NaAgIn2Te4 in I-42m, #121 by DFT-r2SCAN -> electron effective mass m* 0.11 m_0
Sc6BiSb3Te2 in C2, #5 by SOGGA (remark: doubtful: it includes the strain energy of another functional's geometry) -> formation energy -1.00 eV/atom